DFT results

formula & case & method & remark & result \\
\hline
bare Ru(0001) & reaction C4H9S* + H2O → BuSH + OH* at a full inhibitor layer of butanethiol (bound by BuSH → C4H9S* + ½ H2; 5.7 per nm²), 1.57 nm² cell, gas at 10 Pa & transition-state theory on optB88-vdW//r²SCAN+rVV10 & r2SCAN+rVV10 missed its lab check on layers' densities and losses; a higher saddle may lie on the way & E$_a$(from adsorbed state, 250 °C) in the Arrhenius rate law 0.85 eV; log10 of the surface reaction rate constant relative to the adsorbed state, k in s⁻¹, T = 250 °C 3.4; log10 of the back-reaction rate constant in s⁻¹ at 250 °C 12.7; log10 of the reactive uptake coefficient at 250 °C -18.0 \\
amorphous Al2O3 with 7.2 OH per nm² & reaction O-H* + InCp → O-In* + CpH (InCp = (cyclopentadienyl)indium), 1.11 nm² cell, gas at 10 Pa & transition-state theory on rev-vdW-DF2//r²SCAN+rVV10 & this method missed its lab check on sticking probabilities; one patch of a glass that a learned potential made; the adsorbed molecule has a nearly broken bond; the slab has a lower form & E$_a$(from adsorbed state, 250 °C) in the Arrhenius rate law 0.71 eV; log10 of the surface reaction rate constant relative to the adsorbed state, k in s⁻¹, T = 250 °C 6.3 \\
Cu (111), bare & reaction Ru(dmbd)(CO)3 → Ru(dmbd)(CO)2* + CO* (Ru(dmbd)(CO)3 = tricarbonyl(2,3-dimethylbutadiene)ruthenium) at a full inhibitor layer of butylphosphonic acid (bound by BuPO3H2 → PC4H10O3* + ½ H2; 5.4 per nm²), less one molecule per cell,, 1.48 nm² surface unit cell, gas-phase pressure of 10 Pa & transition-state theory on optB88-vdW//r²SCAN+rVV10 & not checked against measurements; a higher saddle may lie on the way; from a constrained structure, not a true saddle; the inhibitors move aside, over an unknown barrier; the reference layer relaxed to a lower form; the top may be a constrained point on the way into the layer; with estimated vibrations & E$_a$(from adsorbed state, 250 °C) in the Arrhenius rate law 2.48 eV; log10 of the surface reaction rate constant relative to the adsorbed state, k in s⁻¹, T = 250 °C -12.9; log10 of the back-reaction rate constant in s⁻¹ at 250 °C 8.4; log10 of the forward rate per site in s⁻¹ at 250 °C, ignoring the reverse reaction -22.2 \\
amorphous Si$_3$N$_4$ with 4.3 NH$_2$ and 4.3 NH per 100 Å² of surface & reaction N-H* + MoCl5 → N-MoCl4* + HCl at a full inhibitor layer of hexafluoroacetylacetone (enol) (bound by Hhfac + NH2* → C5HO2F6* + NH3; 1.7 per nm²), 1.16 nm² surface unit cell, gas-phase pressure of 10 Pa & transition-state theory on rev-vdW-DF2//r²SCAN+rVV10 & not checked against measurements; its edge-sharing tetrahedra may be unusually reactive; one patch of a glass that a learned potential made; the slab has a lower form; with estimated vibrations & E$_a$(from adsorbed state, 400 °C) in the Arrhenius rate law 1.26 eV; log10 of the surface reaction rate constant relative to the adsorbed state, k in s⁻¹, T = 400 °C 2.0; log10 of the back-reaction rate constant in s⁻¹ at 400 °C 11.0; log10 of the reactive uptake coefficient at 400 °C -11.9 \\
amorphous HfO$_2$ with 6.7 OH/nm² & reaction O-H* + HfCp2Me2 → O-Hf(C5H5)2Me* + CH4 (HfCp2Me2 = bis(cyclopentadienyl)dimethylhafnium) at a full inhibitor layer of trimethoxy(propyl)silane (bound by Si(nPr)(OMe)3 + H* → SiC5H13O2* + CH4O; 2.5 per nm²), less one molecule per cell,, 1.19 nm² surface unit cell, gas-phase pressure of 10 Pa & transition-state theory on r²SCAN+rVV10 & not checked against measurements; one patch of a glass that a learned potential made; with estimated vibrations & E$_a$(from adsorbed state, 250 °C) in the Arrhenius rate law 1.37 eV; log10 of the pre-exponential factor for the reaction from the adsorbed state in s⁻¹ at 250 °C 11.5; log10 of the surface reaction rate constant relative to the adsorbed state, k in s⁻¹, T = 250 °C -1.7; log10 of the back-reaction rate constant in s⁻¹ at 250 °C -8.6; log10 of the reactive uptake coefficient at 250 °C -10.6 \\
methylated amorphous SiO2 (a model of SiOCH), with 2.8 Si-CH3 and 1.4 OH per nm² & reaction O-H* + TiBr4 → O-TiBr3* + HBr at a full inhibitor layer of (dimethylamino)trimethylsilane (bound by SiMe3(NMe2) + H* → SiC3H9* + C2H7N; 0.7 per nm²), 1.45 nm² cell, gas at 10 Pa & transition-state theory on rev-vdW-DF2//r²SCAN+rVV10 & not checked against measurements; one patch of a glass that a learned potential made; the slab may have a lower form; with estimated vibrations & E$_a$(from adsorbed state, 400 °C) in the Arrhenius rate law 0.91 eV; log10 of the surface reaction rate constant relative to the adsorbed state, k in s⁻¹, T = 400 °C 6.3; log10 of the back-reaction rate constant in s⁻¹ at 400 °C 8.5; activation energy from the local Arrhenius slope for gaseous product desorption at 400 °C 0.25 eV; base-10 logarithm of the product desorption rate constant in s⁻¹ at 400 °C 11.8; log10 of the reactive uptake coefficient at 400 °C -8.1 \\
W (110), bare & reaction Mo(CO)6 → Mo(CO)5* + CO* at a full inhibitor layer of octylphosphonic acid (bound by OctPO3H2 → PC8H18O3* + ½ H2; 5.4 per nm²), less one molecule per cell,, 1.48 nm² surface unit cell, gas-phase pressure of 10 Pa & transition-state theory on optB88-vdW//r²SCAN+rVV10 & not checked against measurements; from a constrained structure, not a true saddle; the inhibitors move aside, over an unknown barrier; the reference layer relaxed to a lower form; the top may be a constrained point on the way into the layer; with estimated vibrations & E$_a$(from adsorbed state, 250 °C) in the Arrhenius rate law 4.18 eV; log10 of the surface reaction rate constant relative to the adsorbed state, k in s⁻¹, T = 250 °C -28.2; log10 of the reactive uptake coefficient at 250 °C -38.9 \\
Cu$_2$O(100) with 5.6 bridging OH/nm² (model of native copper oxide) & reaction [C4H9O3P]H* + HfCl4 → [C4H9O3P]HfCl3* + HCl at a full inhibitor layer of butylphosphonic acid (bound by BuPO3H2 + OH* → PC4H10O3* + H2O; 5.6 per nm²), 1.43 nm² surface unit cell, gas-phase pressure of 10 Pa & transition-state theory on rev-vdW-DF2//r²SCAN+rVV10 & not checked against measurements; from a constrained structure, not a true saddle; with estimated vibrations & E$_a$(from adsorbed state, 250 °C) in the Arrhenius rate law 4.43 eV; log10 of the surface reaction rate constant relative to the adsorbed state, k in s⁻¹, T = 250 °C -30.2; log10 of the reactive uptake coefficient at 250 °C -45.2 \\
bare C54 TiSi$_2$(001) surface & reaction Ru(dmbd)(CO)3 → Ru(dmbd)(CO)2* + CO* (Ru(dmbd)(CO)3 = tricarbonyl(2,3-dimethylbutadiene)ruthenium), 1.57 nm² surface unit cell, gas-phase pressure of 10 Pa & transition-state theory on optB88-vdW//r²SCAN+rVV10 & r2SCAN+rVV10 missed its lab check on sticking probabilities; other bonds change too; the slab has a lower form & E$_a$(from adsorbed state, 250 °C) in the Arrhenius rate law 0.42 eV; log10 of the surface reaction rate constant relative to the adsorbed state, k in s⁻¹, T = 250 °C 8.3; log10 of the back-reaction rate constant in s⁻¹ at 250 °C 8.2; log10 of the forward rate per site in s⁻¹ at 250 °C, ignoring the reverse reaction 4.1 \\
Mo (110), bare & reaction thiophene → C4H4S* (with its ring open), 1.12 nm² surface unit cell, gas-phase pressure of 10 Pa & transition-state theory on r²SCAN+rVV10 & this method missed its lab check on sticking probabilities; the saddle may be that of another motion & E$_a$(from adsorbed state, 250 °C) in the Arrhenius rate law 0.08 eV; log10 of the pre-exponential factor for the reaction from the adsorbed state in s⁻¹ at 250 °C 12.6; log10 of the surface reaction rate constant relative to the adsorbed state, k in s⁻¹, T = 250 °C 11.8; log10 of the back-reaction rate constant in s⁻¹ at 250 °C -2.8; log10 of the reactive uptake coefficient at 250 °C 0.0 \\
bare TiN(100) slab & reaction WF6 → WF6* (between the inhibitors) at a full inhibitor layer of butanethiol (bound by BuSH → C4H9S* + ½ H2; 5.6 per nm²), less one molecule per cell,, 1.78 nm² surface unit cell, gas-phase pressure of 10 Pa & transition-state theory on rev-vdW-DF2//r²SCAN+rVV10 & not checked against measurements; from a constrained structure, not a true saddle; the inhibitors move aside, over an unknown barrier; the reference layer relaxed to a lower form; the top may be a constrained point on the way into the layer; with estimated vibrations & E$_a$(from adsorbed state, 400 °C) in the Arrhenius rate law 0.28 eV; log10 of the surface reaction rate constant relative to the adsorbed state, k in s⁻¹, T = 400 °C 10.1; log10 of the back-reaction rate constant in s⁻¹ at 400 °C 7.0; log10 of the forward rate per site in s⁻¹ at 400 °C, ignoring the reverse reaction 1.2 \\
amorphous TiO$_2$ with 4.1 OH/nm² & reaction O-H* + MoO2Cl2 → O-MoO2Cl* + HCl at a full inhibitor layer of acetylacetone (enol) (bound by Hacac + OH* → C5H7O2* + H2O; 2.0 per nm²), less one molecule per cell,, 1.46 nm² surface unit cell, gas-phase pressure of 10 Pa & transition-state theory on ωB97M-V//r²SCAN+rVV10 & not checked against measurements; from a constrained structure, not a true saddle; one patch of a glass that a learned potential made; with estimated vibrations & E$_a$(from adsorbed state, 400 °C) in the Arrhenius rate law 0.70 eV; log10 of the surface reaction rate constant relative to the adsorbed state, k in s⁻¹, T = 400 °C 7.3; log10 of the reactive uptake coefficient at 400 °C -1.9 \\
amorphous Ta$_2$O$_5$ with 4.7 OH/nm² & reaction [C2H5O]* + MoCl5 → Cl* + [C2H5O]MoCl4 at a full inhibitor layer of ethanol (bound by EtOH + OH* → C2H5O* + H2O; 4.7 per nm²), 1.27 nm² surface unit cell, gas-phase pressure of 10 Pa & transition-state theory on HSE06-D3(BJ)//r²SCAN+rVV10 & not checked against measurements; a higher saddle may lie on the way; from a constrained structure, not a true saddle; one patch of a glass that a learned potential made; the products lie above the transition state; the slab has a lower form; the top may be a constrained point on the way into the layer; with estimated vibrations & E$_a$(from adsorbed state, 400 °C) in the Arrhenius rate law 0.14 eV; log10 of the surface reaction rate constant relative to the adsorbed state, k in s⁻¹, T = 400 °C 11.1; log10 of the reactive uptake coefficient at 400 °C -1.6 \\
Pt (111), bare & reaction Mo(MeCp)(CO)2(NO) → Mo(MeCp)(CO)(NO)* + CO* (Mo(MeCp)(CO)2(NO) = dicarbonyl(methylcyclopentadienyl)(nitrosyl)molybdenum), 1.07 nm² surface unit cell, gas-phase pressure of 10 Pa & transition-state theory on optB88-vdW//r²SCAN+rVV10 & r2SCAN+rVV10 missed its lab check on sticking probabilities; a lower path may exist; its electronic state is in doubt; with estimated vibrations & E$_a$(from adsorbed state, 250 °C) in the Arrhenius rate law 0.26 eV; log10 of the surface reaction rate constant relative to the adsorbed state, k in s⁻¹, T = 250 °C 10.5; log10 of the back-reaction rate constant in s⁻¹ at 250 °C 1.6; log10 of the reactive uptake coefficient at 250 °C 0.0 \\
amorphous InGaZnO$_4$ with 6.9 OH/nm² & reaction [C6H6N]* + HfCl4 → Cl* + [C6H6N]HfCl3 at a full inhibitor layer of aniline (bound by aniline + OH* → C6H6N* + H2O; 4.3 per nm²), 1.16 nm² surface unit cell, gas-phase pressure of 10 Pa & transition-state theory on r²SCAN+rVV10 & not checked against measurements; one patch of a glass that a learned potential made; the slab has a lower form; with estimated vibrations & E$_a$(from adsorbed state, 250 °C) in the Arrhenius rate law 1.18 eV; log10 of the pre-exponential factor for the reaction from the adsorbed state in s⁻¹ at 250 °C 11.5; log10 of the surface reaction rate constant relative to the adsorbed state, k in s⁻¹, T = 250 °C 0.1; log10 of the back-reaction rate constant in s⁻¹ at 250 °C 9.5; log10 of the reactive uptake coefficient at 250 °C -12.0 \\
Co (0001), bare & reaction CoCp2 → Co(C5H5)* + C5H5* (CoCp2 = bis(cyclopentadienyl)cobalt), 0.84 nm² surface unit cell, gas-phase pressure of 10 Pa & transition-state theory on rev-vdW-DF2//r²SCAN+rVV10 & this method missed its lab check on sticking probabilities; crowded by its periodic images; from a constrained structure, not a true saddle; the adsorbed molecule has a nearly broken bond; with estimated vibrations & E$_a$(from adsorbed state, 250 °C) in the Arrhenius rate law 0.64 eV; log10 of the surface reaction rate constant relative to the adsorbed state, k in s⁻¹, T = 250 °C 6.8 \\